DFT results

Sc2ZrNbN4 (P2/m, no. 10) by r2SCAN => elastic constant (C46) 27.0 GPa
La6Sb2TeSe3 (C2/m) by r²SCAN+rVV10 => elastic constant (C46) -11.7 GPa
La3SbO7 (Cmcm, no. 63) by r2SCAN => elastic constant (C44) 89.5 GPa, elastic constant (C55) 68.0 GPa, elastic constant (C66) 69.2 GPa
olivine-type Mg2SiSe4 by r2SCAN => elastic constant (C11) 77.8 GPa, elastic constant (C12) 32.9 GPa, elastic constant (C13) 26.6 GPa, elastic constant (C22) 76.1 GPa, elastic constant (C23) 26.4 GPa, elastic constant (C33) 122 GPa